First-principles data

diamond cubic Si (space group Fd-3m, No. 227), silver at a substitutional site, charge +1, spin 1, about Cs symmetry, nucleus: Si with 3 Si at 2.33 to 2.36 Å and 1 Ag at 2.47 Å, 4.12 Å from the atom with the most spin, mean of 2 alike | HSE06 (remark: the ground state is unsure; the isotropic part lacks core polarization) | weakest principal silicon-29 hyperfine coupling: -25.8 MHz | ²⁹Si principal hyperfine coupling constant (intermediate in magnitude): -26.6 MHz | largest-magnitude principal component of A(²⁹Si): -78.3 MHz